Relaxed structures from a DFT study of atomic N adsorbed on AlN(0001), with three F for every four top Al atoms

They can include metastable forms and reference structures, such as a clean host or a free molecule. Learned potentials proposed many of the starting structures, and made any amorphous part.

A slab (Al48F9H9N49, net moment 1 μB), relaxed in r2SCAN+rVV10 with the first 57 atoms held:
115
Lattice="10.7517 0 0 -5.3759 9.3113 0 0 0 28" pbc="T T F"
H 1.787 0.009 5
H -0.885 1.552 5
H 1.787 3.095 5
H 7.163 3.113 5
H 4.49 4.655 5
H 1.787 6.216 5
H 7.163 6.198 5
H -0.885 7.759 5
H 1.787 9.302 5
N 7.169 0.002 6.022
N 4.48 1.552 6.022
N 9.854 1.552 6.023
N 1.793 3.105 6.023
N 7.169 3.102 6.022
N -0.896 4.656 6.022
N 4.478 4.656 6.023
N -3.583 6.209 6.022
N 1.793 6.206 6.023
N -0.898 7.759 6.023
N 4.48 7.759 6.022
N -3.583 9.309 6.023
Al 3.621 0.064 6.586
Al 0.896 1.552 6.617
Al 6.199 1.552 6.586
Al 3.621 3.04 6.586
Al -1.755 3.167 6.586
Al 0.823 4.655 6.586
Al 6.272 4.656 6.617
Al -1.755 6.144 6.586
Al 3.621 6.271 6.586
Al 0.896 7.759 6.617
Al 6.199 7.759 6.586
Al 3.621 9.248 6.586
N 3.584 0 8.481
N 8.96 0 8.481
N 0.896 1.552 8.481
N 6.272 1.552 8.481
N -1.792 3.104 8.481
N 3.584 3.104 8.481
N 0.896 4.656 8.481
N 6.272 4.656 8.481
N -1.792 6.207 8.481
N 3.584 6.207 8.481
N -4.48 7.759 8.481
N 0.896 7.759 8.481
Al 1.792 0 9.069
Al 7.168 0 9.069
Al -0.896 1.552 9.069
Al 4.48 1.552 9.069
Al 1.792 3.104 9.069
Al 7.168 3.104 9.069
Al -0.896 4.656 9.069
Al 4.48 4.656 9.069
Al -3.584 6.207 9.069
Al 1.792 6.207 9.069
Al -0.896 7.759 9.069
Al 4.48 7.759 9.069
N 1.788 0.009 10.941
N 4.503 1.568 10.937
N 1.8 3.078 10.934
N -0.926 4.632 10.911
N 4.452 4.687 10.926
N -3.586 6.218 10.914
N -0.862 7.762 10.926
N -0.889 1.559 11.004
N 7.149 3.094 10.955
N 1.778 6.204 10.966
N 4.489 7.763 11.002
N 1.808 9.296 11.021
Al 3.594 0.006 11.497
Al 3.594 3.118 11.531
Al 0.865 4.62 11.484
Al 6.246 4.676 11.486
Al -1.784 6.208 11.47
Al 0.92 1.544 11.636
Al 6.27 1.544 11.621
Al 8.929 3.112 11.602
Al 3.56 6.226 11.586
Al 0.898 7.739 11.646
Al -4.446 7.766 11.593
Al 8.988 0.003 11.662
N 3.647 0.011 13.314
N 0.76 4.521 13.3
N 6.201 4.729 13.301
N -1.771 6.213 13.297
N 3.608 3.114 13.395
N 0.965 1.562 13.55
N 8.843 3.165 13.524
N 3.361 6.072 13.497
N -4.305 7.762 13.465
N 9.031 0.056 13.602
N 6.248 1.546 13.561
N 0.86 7.697 13.597
Al -3.502 6.13 13.943
Al 4.381 1.548 14.008
Al 1.846 3.175 13.995
Al -0.963 4.728 14.028
Al -1.018 7.753 13.987
Al -0.856 1.7 14.141
Al 7.002 3.231 14.074
Al 4.534 4.56 14.144
Al 1.501 5.967 14.181
Al 1.807 9.281 14.15
Al 1.988 0.019 14.281
Al 4.862 8.136 14.342
N 4.191 6.395 14.626
F 5.507 3.463 15.341
F 2.245 4.416 15.324
F 7.773 5.087 15.318
F -0.041 5.736 15.33
F 3.122 1.333 15.362
F -2.187 7.949 15.356
F -4.87 9.005 15.545
F -0.734 2.184 15.75
F 1.792 9.249 15.824

A slab (Al48F9H9N49, net moment 1 μB), relaxed in r2SCAN+rVV10 with the first 57 atoms held:
115
Lattice="10.7517 0 0 -5.3759 9.3113 0 0 0 28" pbc="T T F"
H 1.787 0.009 5
H -0.885 1.552 5
H 1.787 3.095 5
H 7.163 3.113 5
H 4.49 4.655 5
H 1.787 6.216 5
H 7.163 6.198 5
H -0.885 7.759 5
H 1.787 9.302 5
N 7.169 0.002 6.022
N 4.48 1.552 6.022
N 9.854 1.552 6.023
N 1.793 3.105 6.023
N 7.169 3.102 6.022
N -0.896 4.656 6.022
N 4.478 4.656 6.023
N -3.583 6.209 6.022
N 1.793 6.206 6.023
N -0.898 7.759 6.023
N 4.48 7.759 6.022
N -3.583 9.309 6.023
Al 3.621 0.064 6.586
Al 0.896 1.552 6.617
Al 6.199 1.552 6.586
Al 3.621 3.04 6.586
Al -1.755 3.167 6.586
Al 0.823 4.655 6.586
Al 6.272 4.656 6.617
Al -1.755 6.144 6.586
Al 3.621 6.271 6.586
Al 0.896 7.759 6.617
Al 6.199 7.759 6.586
Al 3.621 9.248 6.586
N 3.584 0 8.481
N 8.96 0 8.481
N 0.896 1.552 8.481
N 6.272 1.552 8.481
N -1.792 3.104 8.481
N 3.584 3.104 8.481
N 0.896 4.656 8.481
N 6.272 4.656 8.481
N -1.792 6.207 8.481
N 3.584 6.207 8.481
N -4.48 7.759 8.481
N 0.896 7.759 8.481
Al 1.792 0 9.069
Al 7.168 0 9.069
Al -0.896 1.552 9.069
Al 4.48 1.552 9.069
Al 1.792 3.104 9.069
Al 7.168 3.104 9.069
Al -0.896 4.656 9.069
Al 4.48 4.656 9.069
Al -3.584 6.207 9.069
Al 1.792 6.207 9.069
Al -0.896 7.759 9.069
Al 4.48 7.759 9.069
N 1.784 3.079 10.935
N 7.162 3.104 10.939
N -0.912 4.639 10.927
N 4.448 4.656 10.924
N -3.595 6.238 10.912
N -0.858 7.759 10.924
N 1.804 0.004 10.971
N 4.499 1.552 10.951
N 9.845 1.563 10.987
N 1.795 6.201 10.969
N 4.492 7.762 10.995
N 1.79 9.305 10.992
Al 3.576 3.087 11.543
Al 0.878 4.629 11.525
Al 6.253 4.675 11.45
Al -1.791 6.22 11.463
Al 8.959 0 11.62
Al 0.892 1.539 11.567
Al 6.279 1.565 11.621
Al 8.928 3.125 11.609
Al 3.587 6.202 11.603
Al 0.905 7.743 11.627
Al -4.46 7.775 11.623
Al -1.755 9.299 11.558
N 6.209 4.738 13.25
N -1.815 6.23 13.28
N 0.746 1.696 13.442
N 3.573 3.076 13.411
N 0.825 4.612 13.373
N -1.637 9.24 13.398
N 6.298 1.608 13.538
N 8.856 3.194 13.536
N 3.597 6.168 13.525
N 3.579 9.306 13.518
N -4.412 7.739 13.559
N 0.933 7.683 13.562
Al 7.225 6.099 13.941
Al 4.525 4.567 14
Al -0.932 4.778 14.006
Al 4.476 1.532 14.089
Al 9.698 1.616 14.121
Al 1.857 3.238 14.132
Al 7.013 3.302 14.123
Al 1.788 6.046 14.084
Al -0.882 7.611 14.106
Al 4.506 7.751 14.127
Al 1.776 9.305 14.136
Al -3.216 8.972 14.335
N 1.549 1.416 14.596
F 5.452 3.671 15.313
F 2.315 4.629 15.346
F 7.716 4.972 15.281
F -0.317 5.965 15.3
F -2.292 7.86 15.422
F 4.171 1.282 15.717
F -0.922 1.806 15.769
F 4.607 7.588 15.785
F 1.705 9.251 15.796

A slab (Al48F9H9N49, net moment 1 μB), relaxed in r2SCAN+rVV10 with the first 57 atoms held:
115
Lattice="10.7517 0 0 -5.3759 9.3113 0 0 0 28" pbc="T T F"
H 1.787 0.009 5
H -0.885 1.552 5
H 1.787 3.095 5
H 7.163 3.113 5
H 4.49 4.655 5
H 1.787 6.216 5
H 7.163 6.198 5
H -0.885 7.759 5
H 1.787 9.302 5
N 7.169 0.002 6.022
N 4.48 1.552 6.022
N 9.854 1.552 6.023
N 1.793 3.105 6.023
N 7.169 3.102 6.022
N -0.896 4.656 6.022
N 4.478 4.656 6.023
N -3.583 6.209 6.022
N 1.793 6.206 6.023
N -0.898 7.759 6.023
N 4.48 7.759 6.022
N -3.583 9.309 6.023
Al 3.621 0.064 6.586
Al 0.896 1.552 6.617
Al 6.199 1.552 6.586
Al 3.621 3.04 6.586
Al -1.755 3.167 6.586
Al 0.823 4.655 6.586
Al 6.272 4.656 6.617
Al -1.755 6.144 6.586
Al 3.621 6.271 6.586
Al 0.896 7.759 6.617
Al 6.199 7.759 6.586
Al 3.621 9.248 6.586
N 3.584 0 8.481
N 8.96 0 8.481
N 0.896 1.552 8.481
N 6.272 1.552 8.481
N -1.792 3.104 8.481
N 3.584 3.104 8.481
N 0.896 4.656 8.481
N 6.272 4.656 8.481
N -1.792 6.207 8.481
N 3.584 6.207 8.481
N -4.48 7.759 8.481
N 0.896 7.759 8.481
Al 1.792 0 9.069
Al 7.168 0 9.069
Al -0.896 1.552 9.069
Al 4.48 1.552 9.069
Al 1.792 3.104 9.069
Al 7.168 3.104 9.069
Al -0.896 4.656 9.069
Al 4.48 4.656 9.069
Al -3.584 6.207 9.069
Al 1.792 6.207 9.069
Al -0.896 7.759 9.069
Al 4.48 7.759 9.069
N 4.502 1.562 10.944
N 7.176 3.094 10.945
N 4.484 4.647 10.897
N -3.594 6.23 10.944
N 1.766 6.208 10.903
N 4.494 7.756 10.938
N 1.798 0.018 10.99
N -0.872 1.554 10.997
N 1.789 3.104 10.957
N -0.938 4.651 10.955
N -0.906 7.753 10.959
N 1.803 9.293 11.001
Al 3.597 3.115 11.54
Al 0.862 4.669 11.523
Al 6.268 4.662 11.514
Al 3.567 6.188 11.461
Al 3.61 0.021 11.578
Al 6.28 1.566 11.583
Al 8.944 3.099 11.632
Al -1.824 6.206 11.609
Al 0.875 7.715 11.564
Al -4.481 7.775 11.58
Al 3.632 9.293 11.578
Al 0.922 1.57 11.652
N 6.227 4.634 13.325
N 3.507 6.122 13.26
N 3.724 0.09 13.428
N 3.612 3.155 13.405
N 0.817 4.72 13.36
N 6.343 1.526 13.507
N 8.919 3.077 13.548
N -1.857 6.22 13.502
N 6.097 7.633 13.479
N 0.884 7.694 13.469
N 3.635 9.247 13.49
N 0.962 1.665 13.604
Al 1.819 9.241 13.778
Al 1.857 3.338 14.011
Al 4.499 4.725 13.983
Al -0.883 1.535 14.131
Al -0.924 4.668 14.1
Al 1.848 6.146 14.091
Al -0.926 7.775 14.063
Al 4.543 1.712 14.158
Al 7.083 3.218 14.165
Al 7.117 6.043 14.238
Al 4.26 7.537 14.151
Al 2.142 0.396 14.338
N -3.872 7.956 14.637
F 5.454 2.92 15.331
F 2.426 4.612 15.275
F 5.057 5.982 15.27
F 2.817 7.389 15.322
F 7.542 4.647 15.4
F 3.086 1.437 15.474
F -0.481 4.691 15.716
F -0.854 7.995 15.724
F 9.832 1.313 15.79

A slab (Al48F9H9N49, net moment 1 μB), relaxed in r2SCAN+rVV10 with the first 57 atoms held:
115
Lattice="10.7517 0 0 -5.3759 9.3113 0 0 0 28" pbc="T T F"
H 1.787 0.009 5
H -0.885 1.552 5
H 1.787 3.095 5
H 7.163 3.113 5
H 4.49 4.655 5
H 1.787 6.216 5
H 7.163 6.198 5
H -0.885 7.759 5
H 1.787 9.302 5
N 7.169 0.002 6.022
N 4.48 1.552 6.022
N 9.854 1.552 6.023
N 1.793 3.105 6.023
N 7.169 3.102 6.022
N -0.896 4.656 6.022
N 4.478 4.656 6.023
N -3.583 6.209 6.022
N 1.793 6.206 6.023
N -0.898 7.759 6.023
N 4.48 7.759 6.022
N -3.583 9.309 6.023
Al 3.621 0.064 6.586
Al 0.896 1.552 6.617
Al 6.199 1.552 6.586
Al 3.621 3.04 6.586
Al -1.755 3.167 6.586
Al 0.823 4.655 6.586
Al 6.272 4.656 6.617
Al -1.755 6.144 6.586
Al 3.621 6.271 6.586
Al 0.896 7.759 6.617
Al 6.199 7.759 6.586
Al 3.621 9.248 6.586
N 3.584 0 8.481
N 8.96 0 8.481
N 0.896 1.552 8.481
N 6.272 1.552 8.481
N -1.792 3.104 8.481
N 3.584 3.104 8.481
N 0.896 4.656 8.481
N 6.272 4.656 8.481
N -1.792 6.207 8.481
N 3.584 6.207 8.481
N -4.48 7.759 8.481
N 0.896 7.759 8.481
Al 1.792 0 9.069
Al 7.168 0 9.069
Al -0.896 1.552 9.069
Al 4.48 1.552 9.069
Al 1.792 3.104 9.069
Al 7.168 3.104 9.069
Al -0.896 4.656 9.069
Al 4.48 4.656 9.069
Al -3.584 6.207 9.069
Al 1.792 6.207 9.069
Al -0.896 7.759 9.069
Al 4.48 7.759 9.069
N 1.794 0.003 10.921
N 4.504 1.56 10.926
N 1.78 3.09 10.94
N 4.491 4.649 10.948
N 7.156 6.216 10.941
N -0.869 7.751 10.924
N 9.849 1.547 10.963
N 7.172 3.109 10.975
N -0.888 4.663 10.95
N 1.796 6.206 10.974
N 4.47 7.765 10.964
N 1.769 9.309 10.99
Al 3.616 -0.001 11.393
Al 3.578 3.087 11.524
Al -1.797 6.224 11.525
Al 8.939 0 11.61
Al 0.89 1.54 11.567
Al 6.268 1.565 11.635
Al -1.779 3.117 11.586
Al 0.904 4.644 11.581
Al 6.28 4.667 11.589
Al 3.597 6.195 11.585
Al 0.893 7.745 11.641
Al -4.485 7.772 11.56
N 3.467 0.002 13.206
N 0.883 1.515 13.448
N 3.557 3.055 13.362
N -1.818 6.258 13.363
N -4.49 7.797 13.445
N 8.917 0.001 13.506
N 6.272 1.607 13.548
N -1.735 3.163 13.474
N 0.914 4.61 13.479
N 6.289 4.7 13.485
N 3.643 6.149 13.472
N 0.899 7.703 13.552
Al 1.772 0.001 14.018
Al 4.504 4.55 14.023
Al -0.87 4.762 14.018
Al 9.846 1.561 14.101
Al 1.803 3.043 14.057
Al 7.237 3.178 14.14
Al 1.863 6.129 14.139
Al -3.572 6.268 14.057
Al 4.471 7.751 14.096
Al 7.127 0 14.152
Al 4.585 1.819 14.356
Al -0.789 7.492 14.359
N -1.698 9.307 14.614
F 4.892 3.278 15.41
F -0.479 6.03 15.409
F 2.163 2.655 15.649
F -0.752 1.615 15.746
F 7.548 3.467 15.747
F 2.182 5.817 15.74
F -3.217 6.644 15.652
F 4.621 7.691 15.742
F 6.788 0 15.786
